Simulation summary

Calculations on Rh2La2Sb (Immm, #71) with r2SCAN yield a density of states at the Fermi energy including spin-orbit interaction of 0.45 per eV per atom.
With r2SCAN, we obtain for AuNiNb (C2/m, #12) a density of states at the Fermi energy including spin-orbit interaction of 0.57 per eV per atom.
With r2SCAN+U+rVV10, we obtain for FeHg3O2F6 (R-3m, #166) a density of states at the Fermi energy including spin-orbit interaction of 0.36 per eV per atom.
Calculations on Ga4Pt2Sr3 (C2/m, #12) with r2SCAN yield a density of states at the Fermi energy including spin-orbit interaction of 0.53 per eV per atom.
Calculations on SnAu6Cu (C2/m, #12) with r2SCAN yield a density of states at the Fermi energy including spin-orbit interaction of 0.26 per eV per atom.
Calculations on Cu5Pt6Ge (Cmmm, #65) with r2SCAN yield a density of states at the Fermi energy including spin-orbit interaction of 0.36 per eV per atom.
With r2SCAN, we obtain for GaTaY (P4/nmm, #129) a density of states at the Fermi energy including spin-orbit interaction of 0.37 per eV per atom.
Calculations on Zn2Au (Pnma, #62) with r2SCAN yield a density of states at the Fermi energy including spin-orbit interaction of 0.25 per eV per atom.
With r2SCAN, we obtain for Ca2Pt3Au4 (Fmmm) a density of states at the Fermi energy including spin-orbit interaction of 0.31 per eV per atom.
Calculations on Rh3Nb2Ta (P4/mmm, #123) with r2SCAN yield a density of states at the Fermi energy including spin-orbit interaction of 0.76 per eV per atom and a cohesive energy per atom with spin-orbit coupling (SOC) of 6.47 eV per atom.
Calculations on Ir3Sc2Si (R-3m, #166) with r2SCAN yield a density of states at the Fermi energy including spin-orbit interaction of 0.61 per eV per atom and a cohesive energy per atom with spin-orbit coupling (SOC) of 6.35 eV per atom.
Calculations on MgWFe4 (F-43m) with r2SCAN yield a density of states at the Fermi energy including spin-orbit interaction of 0.51 per eV per atom and a cohesive energy per atom with spin-orbit coupling (SOC) of 4.42 eV per atom.
With r2SCAN, we obtain for PtFeV6 (Pm-3, #200) a density of states at the Fermi energy including spin-orbit interaction of 0.66 per eV per atom and a cohesive energy per atom with spin-orbit coupling (SOC) of 5.00 eV per atom.
With r2SCAN, we obtain for Sn2CuTi (P4/nmm, #129) a density of states at the Fermi energy including spin-orbit interaction of 0.66 per eV per atom.
With r2SCAN, we obtain for AuAg2Mg (I-4m2, #119) a density of states at the Fermi energy including spin-orbit interaction of 0.27 per eV per atom.
With r2SCAN, we obtain for Rh4NiLa2Sb3 (P-4m2, #115) a density of states at the Fermi energy including spin-orbit interaction of 0.66 per eV per atom.
With r2SCAN, we obtain for Sr2PdAu3Ga4 (P-4m2) a density of states at the Fermi energy including spin-orbit interaction of 0.45 per eV per atom.
With r2SCAN, we obtain for ordered Hf0.5Zr0.5Zn2 (Immm, #71) a density of states at the Fermi energy including spin-orbit interaction of 0.57 per eV per atom and a cohesive energy per atom with spin-orbit coupling (SOC) of 3.23 eV per atom.
Calculations on Sb3Te2S8 (C2/m, #12) with r2SCAN+rVV10 yield a density of states at the Fermi energy including spin-orbit interaction of 0.18 per eV per atom.
With r2SCAN, we obtain for AlAu2Cu2MgSc2 (P-4m2, #115) a density of states at the Fermi energy including spin-orbit interaction of 0.48 per eV per atom.
With r2SCAN+rVV10, we obtain for ordered PdTe1.5Se0.5 (C2/m, #12) a density of states at the Fermi energy including spin-orbit interaction of 0.43 per eV per atom.
With r2SCAN+rVV10, we obtain for Bi3TeSe3 (P21/m, #11) a density of states at the Fermi energy including spin-orbit interaction of 0.34 per eV per atom.
Calculations on YPt2Zn9 (I41/amd) with r2SCAN yield a density of states at the Fermi energy including spin-orbit interaction of 0.42 per eV per atom and a cohesive energy per atom with spin-orbit coupling (SOC) of 2.74 eV per atom.
With r2SCAN, we obtain for In5Pt3Y2 (Cmc21, #36) a density of states at the Fermi energy including spin-orbit interaction of 0.48 per eV per atom.